Calculated properties

Crystal; System; Functional; Remark; Thermochemical onset at 0 K [eV]
gas-phase electron–InH3(C2H4) collision process yielding the InH2(C2H4)⁺ fragment ion, a neutral H atom and 2 free electrons; -; ωB97M-V//ωB97X-D3(BJ); not checked against measurements; 9.11
dissociative electron capture by gaseous Ir(OH)3 to form the Ir(OH)2⁻ anion and neutral OH; -; r2SCAN-D4//ωB97X-D3(BJ); not checked against measurements; 1.58
gas-phase dissociative electron attachment e⁻ + B(OiPr)3 → B(OiPr)2⁻ + OiPr; -; r2SCAN-D4//ωB97X-D3(BJ); not checked against measurements; 5.17
the gas-phase dissociative ionization e⁻ + Mo(PF3)3 → Mo(PF3)2⁺ + PF3 + 2 e⁻; -; ωB97M-V//ωB97X-D3(BJ); "not checked against measurements; far from the other functionals; a ground state's spin is unsure"; 9.15
gas-phase dissociative ionization e⁻ + BCl(OMe) → B(OMe)⁺ + Cl + 2 e⁻; -; r2SCAN-D4//ωB97X-D3(BJ); not checked against measurements; 12.22
dissociative electron capture by gaseous CF3OCHF2 to give CF3OCHF + F⁻; parent molecule: difluoromethyl trifluoromethyl ether; B2GP-PLYP-D3(BJ)//ωB97X-D3(BJ); not checked against measurements; 1.81
gas-phase dissociative ionization e⁻ + BH2(OEt) → BH(OEt) + H⁺ + 2 e⁻; -; B2GP-PLYP-D3(BJ)//ωB97X-D3(BJ); not checked against measurements; 17.93
gas-phase ion-pair formation e⁻ + Si(allyl)F3 → Si(allyl)F2⁺ + F⁻ + e⁻; -; B2GP-PLYP-D3(BJ)//ωB97X-D3(BJ); not checked against measurements; 10.83
electron-attachment-induced fragmentation of vapor-phase PdOBr into PdBr⁻ and neutral O; -; B2GP-PLYP-D3(BJ)//ωB97X-D3(BJ); not checked against measurements; 0.04
gas-phase dissociative ionization e⁻ + TaCl4(NMe2) → TaCl4 + NMe2⁺ + 2 e⁻; -; PBE0-D3(BJ)//ωB97X-D3(BJ); "not checked against measurements; a ground state's spin is unsure; the ion is taken intact, though it has a lower isomer"; 11.85
gas-phase dissociative electron attachment e⁻ + Zn(NHMe)2 → Zn(NHMe)⁻ + NHMe; -; ωB97M-V//ωB97X-D3(BJ); not checked against measurements; 2.00
gas-phase Br⁺ formation via e⁻ + BiBr → Bi + Br⁺ + 2e⁻; -; B2GP-PLYP-D3(BJ)//ωB97X-D3(BJ); not checked against measurements; 14.32
gas-phase electron–MnI2 collision process yielding the MnI⁺ fragment ion, a neutral I atom and 2 free electrons; -; PBE0-D3(BJ)//ωB97X-D3(BJ); "not checked against measurements; includes a large, rough spin-orbit shift"; 10.81
gas-phase dissociative electron attachment e⁻ + AuMe(PMe3) → Au(PMe3) + CH3⁻; -; B2GP-PLYP-D3(BJ)//ωB97X-D3(BJ); not checked against measurements; 3.30
the gas-phase dissociative electron attachment e⁻ + La(vinyl)Cl2 → LaCl2⁻ + C2H3; -; CCSD(T)//ωB97X-D3(BJ); not checked against measurements; 1.99
gas-phase dissociative ionization e⁻ + InMe(NHMe) → In(NHMe)⁺ + CH3 + 2 e⁻; -; PBE0-D3(BJ)//ωB97X-D3(BJ); not checked against measurements; 7.99
reaction ZnF(NH2)(g) + e⁻ → ZnF(g) + NH2⁺(g) + 2e⁻; -; r2SCAN-D4//ωB97X-D3(BJ); not checked against measurements; 14.43
gas-phase dissociative electron attachment e⁻ + ZnMe(NHtBu) → ZnMe⁻ + NHtBu; -; PBE0-D3(BJ)//ωB97X-D3(BJ); not checked against measurements; 2.46
dissociative ionization of gaseous BH2F into BH2 + F⁺ + 2 e⁻ by electron impact; -; ωB97M-V//ωB97X-D3(BJ); not checked against measurements; 24.74
gas-phase dissociative electron attachment e⁻ + GeH2Et → GeHEt⁻ + H; -; B2GP-PLYP-D3(BJ)//ωB97X-D3(BJ); not checked against measurements; 1.56
gas-phase electron–SbCl2Br collision process yielding the SbClBr⁺ fragment ion, a neutral Cl atom and 2 free electrons; -; PBE0-D3(BJ)//ωB97X-D3(BJ); not checked against measurements; 11.53
gas-phase dissociative ionization e⁻ + GeMeI2 → GeMeI + I⁺ + 2 e⁻; -; CCSD(T)//ωB97X-D3(BJ); not checked against measurements; 11.66
gas-phase ion-pair formation e⁻ + Hf(vinyl)Cl3 → Hf(vinyl)Cl2⁺ + Cl⁻ + e⁻; -; CCSD(T)//ωB97X-D3(BJ); not checked against measurements; 8.67
electron-attachment-induced fragmentation of vapor-phase TaCl2(OH) into TaCl(OH)⁻ and neutral Cl; -; ωB97M-V//ωB97X-D3(BJ); "not checked against measurements; a ground state's spin is unsure; spin-contaminated"; 3.83
electron-impact ion-pair formation from gas-phase Rh(C2H4) giving C2H4⁺ + Rh⁻; -; r2SCAN-D4//ωB97X-D3(BJ); "not checked against measurements; an atom's spin-orbit lowering may be too small"; 11.07
the gas-phase dissociative ionization e⁻ + SnH3(SH) → SnH3 + SH⁺ + 2 e⁻; -; r2SCAN-D4//ωB97X-D3(BJ); not checked against measurements; 13.37
gas-phase electron–HCOCl collision process yielding the ClCO⁺ fragment ion, a neutral H atom and 2 free electrons; -; CCSD(T)//ωB97X-D3(BJ); not checked against measurements; 12.18
dissociative electron capture by gaseous RuH2F to give RuH2 + F⁻; -; ωB97M-V//ωB97X-D3(BJ); "not checked against measurements; a species has a lower, rearranged form"; 0.86
gas-phase dissociative ionization e⁻ + HfCl(OEt) → Hf(OEt)⁺ + Cl + 2 e⁻; -; ωB97M-V//ωB97X-D3(BJ); "not checked against measurements; the spin-orbit correction may lower a closed shell slightly too much"; 11.27
gas-phase electron–TiHCl3 collision process yielding the TiCl3⁺ fragment ion, a neutral H atom and 2 free electrons; -; PBE0-D3(BJ)//ωB97X-D3(BJ); not checked against measurements; 10.97
gas-phase dissociative ionization e⁻ + Zr(iPr)(OMe)3 → Zr(OMe)3⁺ + iPr + 2 e⁻; -; r2SCAN-D4//ωB97X-D3(BJ); not checked against measurements; 8.27
the gas-phase dissociative ionization e⁻ + Ge(allyl)Me3 → GeMe3 + allyl⁺ + 2 e⁻; -; r2SCAN-D4//ωB97X-D3(BJ); not checked against measurements; 10.77